DFT (LDA) predicts that a freestanding sheet of 1T-TaS₂ (1-layer-thick film) has a formation energy of -1.16 eV per atom. PBE+D3 gives La substituting for Ce in ceria (CeO2) (Fm-3m) (25% La) (remark: doubtful) a net spin moment of the cell of 0.000 μB and a largest spin moment on one atom of 0.000 μB.